Calculated properties

C15 HfCo<sub>2</sub>(211) surface (Fd-3m, #227) was studied in DFT (r2SCAN), where its work function Φ equals 4.14 eV. Within a fit to the RPA's screening (on r2SCAN's bands), monoclinic TlSbO<sub>2</sub> (C2/c, #15) is found to have an inverse screening length of 1.23 Å⁻¹. Cr9C7N2 (P-6m2) was studied in phonons alone in PBEsol, at 300 K, where its electron MFP at room temperature equals 24.5 nm. Within DFT (r2SCAN), cubic Cs<sub>6</sub>O (Fd-3m, #227) (wavelength: 633, thickness: 10) is found to have a smallest eigenvalue of the plasma frequency tensor of 1.47 eV, a middle principal plasma frequency normalised by the highest of 1, a width of the transparency window above the lowest plasmon of 10.67 eV, a reflectance R at λ = 633 nm of 20 %, a plasmonic quality factor −ε<sub>1</sub>/ε<sub>2</sub> at 633 nm of 0.00 and a L* of 34.